Zn2Hf7O16 (space group R-3) by SOGGA (remark: doubtful: it includes the strain energy of another functional's geometry) → formation energy -3.15 eV atom⁻¹
HgSbAs (space group P3m1) by DFT (PBEsol) → c13 31.26 GPa, c33 48.38 GPa, c44 18.08 GPa, ν_H 0.313, polycrystalline longitudinal sound velocity 2.693 km/s, v_t (polycrystal) 1.404 km/s